Simulation summary

Crystal, Symmetry, measured, Functional, Lowest zone-centre optic mode frequency (negative when imaginary) [cm⁻¹], "Lattice thermal conductivity at 300 K, averaged over x, y and z [W m-1 K-1]", Isotropic average of the lattice thermal conductivity tensor at 300 K in the absence of isotopic disorder [W m-1 K-1]
MgSiO3 post-perovskite, Cmcm, "MgSiO3 (enstatite, Pbca): thermal conductivity = 4.34 W/(m K) (293 K)", rev-vdW-DF2, 207.7, 15.66, 15.92